Simulation summary

Crystal	Space group	System	Method	Remark	Result
Ga1 In2 Zr1	I4/mmm	-	DFT (LDA)	-	density of states within about 0.2 eV of the Fermi energy 0.291 states/eV per atom; avg. Fermi velocity v_F 7.368 10⁵ m/s
Ti3Pt	Pm-3n	at 3 GPa	DFT-PBEsol	without LO-TO splitting	highest Γ-point phonon frequency 319 cm-1
Hf2 N1 Zn1	P63/mmc	under 4.5 GPa pressure	DFT-HSE06	-	calculated energy gap 0.00 eV
Au1 La1 Se2	C2/m	-1% (001) biaxial strain	DFT-r2SCAN	-	calculated energy gap 1.30 eV